Simulation summary

According to r2SCAN+rVV10, SrAs (#189) has a cell volume per atom of 30.5 Å³/atom. According to r2SCAN meta-GGA, Na2TlIrF6 (#146) has a net spin moment of 0.00 μB/atom. According to HSE06 hybrid DFT, BaBeS2 (#119) has a calculated Eg^dir of 2.29 eV. At the r2SCAN+D4 level, α-ZrNCl (remark: or more) shows a m*e along the heaviest axis of 50 m_0 and a maximum eigenvalue of the hole effective-mass tensor of 50 m_0. According to r2SCAN meta-GGA, K2NaBP2 (#71) has an enthalpy of formation of -0.50 eV per atom. At the HSE06 hybrid DFT level, SiP2O7 (#176) shows a calculated energy band gap of 8.19 eV. According to optB86b-vdW, Pd2TeSe (R3m) has a net spin moment of 0.00 μB/atom. At the PBE against the same mixture level, DyPd2Bi (Fm-3m) (compare: mixture) shows an energy above the competing phase assemblage with the Perdew-Burke-Ernzerhof functional of 79 meV/atom.